- one CO2 molecule on free-standing monolayer h-BN with a triangular nine-atom hole (six B and three N) whose 9 rim atoms each carry one H: RPBE-D3(0) on r²SCAN+rVV10 geometries (remark: r2SCAN+rVV10 missed its lab check on the few such cases measured) adsorption energy (in its physisorption well, negative if bound) -0.280 eV
- AlCl3 adsorbed on bare amorphous Al2O3, coverage 0.90 per nm², intact: r²SCAN+rVV10 (remark: not checked against measurements; partly dissociated, with a bond stretched by over 18%; one small patch, and a learned potential made the glass; a bond of the surface opens) adsorption energy (against half a free Al2Cl6 molecule) -2.82 eV
- AlMe2Cl adsorbed on GaN(10-10), with one OH on each top Ga and one H on each top N, coverage 1.01 per nm², intact: RPBE-D3//r²SCAN+rVV10 (remark: not checked against measurements) adsorption energy (against half a free [AlMe2Cl]2 molecule) -1.03 eV
- one CO molecule on free-standing pristine hexagonal bilayer SiO2: HSE06-D3(BJ) on r²SCAN+rVV10 geometries (remark: r2SCAN+rVV10 missed its lab check on the few such cases measured) adsorption energy (in its physisorption well, negative if bound) -0.136 eV, energy relative to the free gas (in its well within the opening) 0.116 eV
- bare Si(001)-2×1 surface, reaction Sb2(g) → Sb2* (adsorption of a growth species), 2.36 nm² cell: rev-vdW-DF2//r²SCAN+rVV10 (remark: not checked against measurements) adsorption energy (negative if bound) -4.11 eV
- AlCl3 on AlN(10-10) where each outermost Al holds one OH and each outermost N holds one H, coverage 1.08 per nm², intact: ωB97M-V//r²SCAN+rVV10 (remark: not checked against measurements; the surface is metastable, as it has a lower form; a bond of the surface opens) adsorption energy (against half a free Al2Cl6 molecule) -1.52 eV
- bare c(4×4)β-reconstructed GaAs(001) surface, reaction InCH3(g) → InCH3* (adsorption of a growth species), 1.28 nm² cell: RPBE//r²SCAN+rVV10 (remark: not checked against measurements; a bond of the slab itself opens) adsorption energy (negative if bound) -0.84 eV